Simulation summary

We ran LDA on YSi2 in P6/mmm (+2% biaxial strain in the (0001) plane) and found that its density of states within about 0.2 eV of the Fermi level is 0.595 states/eV per atom, its energy relative to the unstrained cell is 8.709 meV/atom and its mean in-plane stress, positive in tension is 3.837 GPa.

We ran LDA on trigonal InB₃N₂P₂ in P3m1, no. 156 and found that its density of states within about 0.2 eV of the Fermi level is 0.087 states/eV per atom.

When face-centered cubic Ac is calculated with WC (remark: doubtful), the mean Fermi velocity is 3.538 10⁵ m/s.

When trigonal Au₂CuSn in P3m1, no. 156 (8 GPa) is calculated with PBE, the density of states within about 0.4 eV of the Fermi level is 0.341 states/eV per atom.

When trigonal LaYAl₂O₆ in P3̄m1, no. 164 is calculated with LDA, the energy of formation is -3.56 eV per atom.

When alpha-FeSO₄ in Cmcm, no. 63 (non-spin-polarized) is calculated with PBE+U (remark: doubtful: it includes the strain energy of another functional's geometry), the energy relative to the ferromagnetic start is 2326 meV per Fe atom.

We ran PET-OMat-S (machine-learned potential) on W2SO9 in Cmmm and found that its lowest optical phonon at the zone centre (negative if imaginary) is -719.1 cm⁻¹.

When TiO2 in Pnma is calculated with PBEsol (remark: without LO-TO splitting), the top optical phonon is 1006 cm⁻¹. Measurements on TiO2 (rutile, P42/mnm) find a highest zone-centre phonon of 826 cm⁻¹ (B2g, highest Raman-active mode).

When monoclinic AgCu₂Al₃ in P2/m, no. 10 ([100]–[010] shear strain: +1.5%) is calculated with PET-OMat-S (machine-learned potential), the energy relative to the unstrained cell is 0.361 meV/atom and the shear stress is 0.549 GPa.

When tetragonal HfGeSi₂O₈ in I4̄m2, no. 119 is calculated with PBE, the lattice constant a is 6.445 Å, the lattice constant c is 6.032 Å, the density is 5.769 g/cm³ and the mean distance to the nearest neighbour is 1.710 Å.

When quartz-type BeF₂ in P3₁21, no. 152 ([112̄0]–[0001] shear strain: +1.5%) is calculated with PBE, the lowest optical phonon at the zone centre (negative if imaginary) is 76.72 cm⁻¹, the mean electronic relative permittivity is 1.774 and the long-wavelength refractive index (mean over directions) is 1.332. When unstrained BeF2 (phase not stated) is measured, the refractive index is 1.328 (at 589 nm).

We ran PBEsol on tetragonal LuScO₃ in I4/mcm, no. 140 (remark: doubtful: it includes the strain energy of another functional's geometry) and found that its energy of formation is -3.46 eV per atom.